Simulation summary

When SnSi4C5 [P3m1] (at 6 GPa) is calculated with HSE06@PBE, the theoretical E_gap is 1.4 eV.
When ScInO3 [#155] (-3% equibiaxial strain in (0001)) is calculated with PBEsol0, the theoretical E_gap is 5.3 eV.